r2SCAN+D3(BJ) run on ordered Cd₀.₆Hg₀.₄Se₀.₈Te₀.₂ (space group P1, #1), point defect Al_Hg (next to 2 Se and 2 Te), sublattice concentration 1/6 finished: computed widest gap in the density of states around EF = 0.420 eV, computed gap between the highest occupied and lowest unoccupied levels = 0.000 eV
DFT-PBEsol run on NiAu₂Sb₆ (space group P3̄1m, #162), (112̄0) surface, 6.8 Å slab (remark: doubtful: this method may have relaxed the cell to another structure than the given one) finished: density of states within about 0.2 eV of the Fermi energy = 0.489 states/eV per atom
DFT-r2SCAN run on Ti₆N (space group P3̄1m, #162), point defect O_N, sublattice concentration 1/4 finished: a-axis lattice constant = 5.112 angstrom, lattice constant c = 4.744 angstrom, average distance from the dopant site to its 6 nearest neighbors = 2.092 angstrom, volume change per atom = -0.266 %
DFT-PBEsol run on ordered Mg₀.₅Zn₀.₅S₀.₇₅Se₀.₂₅ (space group P4/mmm, #123) finished: bulk modulus = 84 GPa
DFT-PBEsol run on Hf₃Rh₂PdAl₃ (space group P6̄2m, #189) finished: density of states within about 0.2 eV of the Fermi energy = 0.469 states/eV per atom
DFT-r2SCAN run on RhZnSn (space group F-43m), Ni substituting for Zn, 1 in 8 finished: substitution energy E_sub = 0.84 eV
r2SCAN+rVV10 run on Cs2P2MnSe6 (space group P21/c) finished: maximum spin magnetic moment on a single atom = 4.544 μB
DFT-r2SCAN run on Mg₃RhAg₂ (space group P4/mmm, #123), (101) surface, 9.1 Å slab finished: surface energy γ = 1.32 J m⁻²
DFT-r2SCAN run on SnB₂TiO₆ (space group R3̄, #148), neutral point defect V_O, 40-atom host supercell finished: average outward displacement of the defect's nearest neighbors = -0.191 angstrom, largest host-atom relaxation distance = 0.487 angstrom
DFT-HSE06 run on Hf₃PdNiAuAl₃ (space group P3, #143), neutral point defect Hᵢ, 27-atom supercell, elemental reference states (remark: doubtful: it includes the strain energy of another functional's geometry) finished: energy of formation = 0.07 eV
DFT-r2SCAN run on YAuBi₂ (space group P4/mmm, #123), neutral point defect Y_Bi, 32-atom supercell, elemental reference states finished: energy of formation = -1.99 eV
WC run on NbCo₄Ni (space group F4̄3m, #216), point defect W_Nb, sublattice concentration 1/4 finished: density of states within about 0.4 eV of the Fermi energy = 1.476 states/eV per atom, spin polarization ratio near the Fermi energy = -54.38 %, total magnetization of the cell = 16.37 μB, maximum spin magnetic moment on a single atom = 1.057 μB
DFT-r2SCAN run on NaLi₂Sb (space group Fm3̄m, #225), (110) surface, 16.7 Å slab finished: surface energy γ = 0.55 J m⁻²
PET-OMat-S (machine-learned potential) run on CaMnRuGe₂ (space group I4̄m2, #119) finished: bulk modulus = 89 GPa
DFT-r2SCAN run on Hf₆Fe₅Co (space group Immm, #71) finished: density of states within about 0.4 eV of the Fermi energy = 0.463 states/eV per atom, spin polarization ratio near the Fermi energy = 37.68 %, maximum spin magnetic moment on a single atom = 1.226 μB
HISS run on MgCd₂O₃ (space group Cc, #9) finished: computed minimum direct band gap = 2.807 eV
DFT-r2SCAN run on HfPdIn₂ (space group P4/mmm, #123), point defect Zn_In, sublattice concentration 1/16 finished: a-axis lattice constant = 3.181 angstrom, lattice constant c = 7.579 angstrom, average distance from the dopant site to its 13 nearest neighbors = 3.015 angstrom, volume change per atom = -1.056 %
rev-vdW-DF2 run on Sr₂PdAg (space group Fm3̄m, #225), (110) surface, 13.2 Å slab finished: work function φ = 2.80 eV
DFT-r2SCAN run on Mg₆Ga₂N (space group Fm3̄m, #225) finished: density of states within about 0.2 eV of the Fermi energy = 0.409 states/eV per atom
r2SCAN+D3(BJ) run on ScSb₃Se₄TeS (space group Pm, #6) finished: direction-averaged hole mass mh (harmonic mean) = 0.225 m_e, formation energy referenced to the Pm phases of ScSb₃Se₄Te₂ and ScSb₃Se₄S₂ = 0.664 meV per atom
HISS run on TlCr₅Se₈ (space group P1̄, #2) finished: computed widest gap in the density of states around EF = 1.111 eV, computed gap between the highest occupied and lowest unoccupied levels = 1.111 eV, maximum spin magnetic moment on a single atom = 3.197 μB
mBEEF run on KFeAs (space group P4/nmm, #129), point defect Cu_Fe, sublattice concentration 1/8 (remark: doubtful: it includes the strain energy of another functional's geometry) finished: substitution energy E_sub = -1.42 eV
DFT-PBEsol run on ordered Sn₀.₂₅Ge₀.₅₆₂₅Si₀.₁₈₇₅ (space group P1, #1), point defect In_Ge (site 7 of 9), sublattice concentration 1/18 (remark: doubtful) finished: substitution energy E_sub = 0.55 eV
DFT-r2SCAN run on WHfTiS6 (space group P312) (remark: doubtful: it includes the strain energy of another functional's geometry) finished: formation energy referenced to the P3̄1m phases of WTi₂S₆ and WHf₂S₆ = -0.334 meV per atom
DFT-PBEsol run on Y₂Cu₂Ga (space group Cmmm, #65) finished: density of states within about 0.2 eV of the Fermi energy = 0.704 states/eV per atom, VRH shear modulus G = 28.72 GPa, Young's modulus E in the Hill approximation = 76.99 GPa, ν (Hill average) = 0.340, isotropic aggregate VP = 4.291 km s⁻¹, polycrystalline transverse sound velocity = 2.112 km s⁻¹
DFT-HSE06 run on BaP10 (space group Cmc21), Pb substituting for P (site 6 of 8), 1 in 60 finished: computed widest gap in the density of states around EF = 1.059 eV, computed gap between the highest occupied and lowest unoccupied levels = 0.000 eV
sX-LDA run on Si₃Ge₂Sn (space group Cm, #8), (010) surface, H-terminated 4.0 Å slab finished: computed electronic band gap = 2.26 eV
DFT-PBEsol run on La₆IrCo (space group R3̄, #148), (101̄0) surface, 5.9 Å slab finished: density of states within about 0.2 eV of the Fermi energy = 1.139 states/eV per atom
PBEsol+DMFT run on CoPd₆Zn (space group P4/mmm, #123) finished: maximum dynamically screened moment of a d shell in the paramagnetic state = 1.869 μB, largest instantaneous d-shell magnetic moment = 1.973 μB
DFT-PBEsol run on Sr₆ZrO₈ (space group Fm3̄m, #225) finished: computed widest gap in the density of states around EF = 3.846 eV, computed gap between the highest occupied and lowest unoccupied levels = 3.846 eV
DFT-r2SCAN run on SrGeV₂O₈ (space group C2/m, #12) finished: direction-averaged hole mass mh (harmonic mean) = 1.891 m_e
HSE03 run on Nb3B4 (space group C2/m) finished: density of states within about 0.4 eV of the Fermi energy = 0.262 states/eV per atom